{"formula": "slab of Pca2_1 ZrO2(111) in contact on both sides with the (111) surface of short-circuited aluminum electrodes", "case": "6 cation planes thick, fcc Al strained to fit the film, abrupt single-domain model, polarization counted from cubic fluorite, planes counted from the interface that the polarization points away from", "xc": "r2SCAN+rVV10", "remark": "not checked against measurements", "local density of states at the Fermi energy in cation plane 1 [per eV per cation]": 0.054, "local density of states at the Fermi energy in cation plane 2 [per eV per cation]": 0.0038, "local density of states at the Fermi energy in cation plane 3 [per eV per cation]": 0.00032, "local density of states at the Fermi energy in cation plane 4 [per eV per cation]": 0.00041, "local density of states at the Fermi energy in cation plane 5 [per eV per cation]": 0.0068, "local density of states at the Fermi energy in cation plane 6 [per eV per cation]": 0.12}
{"formula": "wurtzite Al0.67Sc0.33N(0001) capacitor with short-circuited Pt(111) electrodes", "case": "12 cation layers thick, ordered alloy with zigzag minority-cation chains, fcc Pt strained to match the film, abrupt interfaces, single domain, layers numbered from the interface the polarization points away from", "xc": "r2SCAN+rVV10", "remark": "not checked against measurements", "local density of states at the Fermi energy in cation plane 1 [per eV per cation]": 0.022, "local density of states at the Fermi energy in cation plane 2 [per eV per cation]": 0.0027, "local density of states at the Fermi energy in cation plane 3 [per eV per cation]": 0.00033, "local density of states at the Fermi energy in cation plane 4 [per eV per cation]": 5.1e-05, "local density of states at the Fermi energy in cation plane 5 [per eV per cation]": 7.6e-06, "local density of states at the Fermi energy in cation plane 6 [per eV per cation]": 2.7e-06}